Formula & Space group & Case & Functional & Remark & Surface energy [J/m^2] & measured \\
\hline
S1 Sb2 Te2(010) surface & C2/m & 6.2 Å film & PET-OMat-S (machine-learned potential) & doubtful: the cells may differ in a second way, such as a distortion that only some of them made, so their differences needn't come from the stated change & 0.3 & - \\
Ba1 Ga2 Zn2(100) surface & P4/nmm & 6.8 Å film & GGA-PBE & - & 0.7 & - \\
Ag1 Al3(111) surface & Pm-3m & 4.7 Å film & revPBE & doubtful: it includes the strain energy of another functional's geometry & 0.5 & - \\
rock-salt HfC(001) surface & - & 16.3 Å film & GGA-PBEsol & doubtful: it includes the strain energy of another functional's geometry & 2.0 & HfC (phase not stated): mean surface energy 2.13 J/m² (1723 K, multiphase equilibrium) \\
As1 Li1 Se2(010) surface & Cc & 5.4 Å film & revPBE+D3(BJ) & doubtful: it includes the strain energy of another functional's geometry & 0.5 & - \\
Mg1 O2 Zn1(100) surface & Cmmm & 3.9 Å film & GGA-PBE & - & 2.7 & - \\
Co1 Fe1 Pd2(110) surface & Pmmm & 4.4 Å film & GGA-PBE & - & 1.6 & - \\
C2 Si1 Zr1(11-20) surface & R3m & 4.9 Å film & GGA-PBEsol & - & 1.8 & - \\
H1 Nb1(001) surface & I4/mmm & 9.8 Å film & GGA-PBE & doubtful: it includes the strain energy of another functional's geometry & 2.4 & - \\
Co1 Fe1 Ni1(010) surface & Imm2 & 8.8 Å film & r²SCAN & doubtful: it includes the strain energy of another functional's geometry & 2.6 & - \\
herzenbergite (SnS) & - & (010) surface plane, 8.0 Å film & SevenNet-0 (machine-learned potential) & - & 0.2 & - \\
L12 Fe3Ga & Pm-3m & (111) surface, 8.3 Å film & PET-OMat-S (machine-learned potential) & - & 1.8 & - \\
fcc Tc(001) surface & - & 15.5 Å film & PET-OMAD-S (machine-learned potential) & - & 3.3 & - \\
Ta3N5 & Cmcm & (001) surface, 5.1 Å film & GGA-PBEsol & - & 2.1 & - \\
Mo1 P3 Ta1 W1(010) surface & Amm2 & 4.9 Å film & PET-OMat-S (machine-learned potential) & - & 2.1 & - \\
O3 Sn1 Zn1(001) surface & C2/m & 17.7 Å film & rigid-ion Morse (force field) & - & 1.1 & - \\
WC-type TaN(11-20) surface & - & 7.4 Å film & PET-OMat-S (machine-learned potential) & - & 2.6 & - \\
Al2 N5 Sc3(100) surface & C2/m & 8.8 Å film & GGA-PBEsol & - & 3.1 & - \\
Au1 Mn2 Ni1(110) surface & P4/mmm & 8.3 Å film & LDA & - & 2.1 & - \\
Ba1 Pt1 Si3(100) surface & I4mm & 6.6 Å film & LDA & doubtful: it includes the strain energy of another functional's geometry & 1.2 & - \\
In2AlAs3 & I-4m2 & (100) surface, 6.3 Å film & r²SCAN & - & 0.7 & - \\
rhombohedral GeTe(11-20) surface & - & 4.2 Å film & GGA-PBEsol & - & 0.3 & - \\
monoclinic CuF2(001) surface & - & 11.7 Å film & r²SCAN & doubtful: it includes the strain energy of another functional's geometry & 0.8 & - \\
Cu2Al3 & P-3m1 & (0001) surface, 15.0 Å film & GGA-PBEsol & - & 1.4 & - \\